Formula & Space group & Case & Method & Result & measured \\
\hline
C1 Mo1 N1 Zr1 & P3̄m1, no. 164 & -3% biaxial strain in the (0001) plane & PBEsol & lattice constant a 2.933 Å; lattice constant c 11.72 Å; density 8.104 g/cm³; mean distance to the nearest neighbour 2.195 Å; shortest distance from Zr to its first shell of neighbours 2.300 Å; longest distance from Zr to its first shell of neighbours 2.346 Å & - \\
Pt3Cu & Pmmm & +1.2% uniaxial strain along [001] & PBE & lattice constant a 2.761 Å; lattice constant b 3.877 Å; lattice constant c 5.549 Å; density 18.14 g/cm³; mean distance to the nearest neighbour 2.723 Å; shortest distance from Pt to its first shell of neighbours 2.697 Å & - \\
ordered W₅Ge₀.₅Si₂.₅ & Fmm2, no. 42 & +3.6% uniaxial strain along [010] & PBEsol & lattice constant a 4.893 Å; lattice constant b 14.09 Å; lattice constant c 13.51 Å; density 14.63 g/cm³; mean distance to the nearest neighbour 2.522 Å; shortest distance from Si to its first shell of neighbours 2.447 Å & - \\
beta′-AuZn & - & - & PBEsol & lattice constant a 3.129 Å; density 14.22 g/cm³; mean distance to the nearest neighbour 2.710 Å & a = 3.157 Å (CsCl type) \\